Calculated properties

We ran r²SCAN on Na7CN2 (space group C2/m) and found that its intraband plasma frequency for b-axis polarisation is 4.70 eV.

We ran r2SCAN+rVV10 on Zr2Cl3 (space group P-3m1) and found that its intraband plasma frequency for b-axis polarisation is 0.97 eV, its plasma frequency along the c axis is 0.00 eV and its highest Drude plasma frequency along any direction is 0.97 eV.

We ran r2SCAN+rVV10 on Zn2GaAl (space group R-3m) and found that its intraband plasma frequency for b-axis polarisation is 9.35 eV, its plasma frequency along the c axis is 10.06 eV and its highest Drude plasma frequency along any direction is 10.06 eV.

We ran r2SCAN+rVV10 on NaW3Te3 (space group C2/m) and found that its intraband plasma frequency for b-axis polarisation is 2.93 eV, its plasma frequency along the c axis is 0.43 eV, its maximum plasma frequency is 2.93 eV and its ratio of the largest to the intermediate principal plasma frequency is 6.2.

When Ba3P (space group R-3m) is calculated with r2SCAN+rVV10, the intraband plasma frequency for b-axis polarisation is 0.60 eV, the plasma frequency along the c axis is 0.06 eV and the highest Drude plasma frequency along any direction is 0.60 eV.

We ran r2SCAN+rVV10 on TiNbS4 (space group P63/mmc) and found that its intraband plasma frequency for b-axis polarisation is 0.87 eV, its plasma frequency along the c axis is 0.07 eV and its highest Drude plasma frequency along any direction is 0.87 eV.

We ran r2SCAN+rVV10 on LuBiSe2 (space group R-3m) and found that its intraband plasma frequency for b-axis polarisation is 4.67 eV, its plasma frequency along the c axis is 0.62 eV and its highest Drude plasma frequency along any direction is 4.67 eV.

When LuSe2S (space group Cmcm) is calculated with r2SCAN+rVV10, the intraband plasma frequency for b-axis polarisation is 0.34 eV, the plasma frequency along the c axis is 8.93 eV and the highest Drude plasma frequency along any direction is 8.93 eV.